Task: estimate the r2SCAN+rVV10 result for the band of the Al-O stretch of O bonded to two Al and C (mixed with the rock of CH3 bonded to C; skeletal bend at Al bonded to C and three O; one mode per cell) at the reacting site after the step O-SiMe3* + [AlMe2(OiPr)]2 → O-Al2Me3(OiPr)2* + SiMe4 (earlier: SiMe3(NMe2) binds at O-H and loses NMe2 as HNMe2) on (101) surface of α-cristobalite SiO2 with 4.9 Q³ silanols/nm² (A_cell = 1.6 nm²) (remark: the product may have lower forms).
Answer: mean length of the stretching bonds 1.852 Å, Cartesian force constant between the bond's two atoms (along the bond) 8.0 eV/Å² and share of the named motion in the band 35 %